Calculated properties

1. Rb2HgCdBr6 (C2/m): r²SCAN band gap E_g neglecting spin-orbit coupling (r2SCAN) 1.27 eV
2. CuAlI2Cl2 (C2): r2SCAN+rVV10 Bader volume averaged over Cu sites 15.9 Å^3, Bader volume averaged over Al sites 5.6 Å^3, Bader volume averaged over I sites 47.8 Å^3, Bader volume averaged over Cl sites 32.6 Å^3
3. Ba2Pt2Sn (Immm): r²SCAN interband imaginary permittivity ε″ at 3 eV 8.0, interband imaginary permittivity ε″ at 5 eV 7.2
4. NdCoGe3 (I4mm): r²SCAN interband imaginary permittivity ε″ at 0.5 eV 34, interband imaginary permittivity ε″ at 0.75 eV 42, interband imaginary permittivity ε″ at 1 eV 22, interband imaginary permittivity ε″ at 1.25 eV 32, interband imaginary permittivity ε″ at 1.5 eV 40, interband imaginary permittivity ε″ at 2 eV 28
5. CaSn3Te4 (I4/mmm): r2SCAN+rVV10 band-gap shift per unit pressure -61.0 meV/GPa, computed bandgap volume deformation potential α_V 2.78 eV, computed dE_g^dir/d ln V 2.78 eV, K 45.6 GPa
6. CaBi2NbO8 (Cmmm): r²SCAN Bader volume averaged over Ca sites 11.6 Å^3, Bader volume averaged over Bi sites 14.3 Å^3, Bader volume averaged over Nb sites 9.2 Å^3, Bader volume averaged over O sites 14.6 Å^3
7. C12H12AgN3O3S (P-1): HSE06 computed VBM–CBM gap 4.15 eV
8. Mg3Rh2AgIn3 (P-62m): r²SCAN position of the reflectivity dip 520 nm, reflectivity at the dip 43 %
9. ScHf3C2Se2 (P3m1): r²SCAN electron occupation of the 3d subshell per scandium atom 1.8, occupied Sc 3d band center relative to the Fermi level -2.78 eV, electron occupation of the 5d subshell per hafnium atom 2.9, electron occupation of the 2p subshell per carbon atom 3.4, occupied C 2p band center relative to the Fermi level -3.39 eV, electron occupation of the 4p subshell per selenium atom 4.6
10. Tl2SrPuS4 (P2/m): r2SCAN+rVV10 shortest Pu–S bond length 2.66 Å, shortest Sr–S bond length 2.94 Å, shortest Tl–S bond length 3.13 Å
11. K2AcNp3O12 (R-3m): r²SCAN shortest Np–O bond length 1.85 Å, shortest K–O bond length 2.68 Å, shortest Ac–O bond length 2.80 Å
12. SrCuP (P63/mmc): r²SCAN Cu quadrupolar coupling constant C_Q (absolute value) 66.6 MHz, highest-frequency Cu NQR line 33.3 MHz, main component V_zz of the EFG tensor at P -1.51 ×10²¹ V/m², asymmetry parameter of the electric field gradient at P 0.00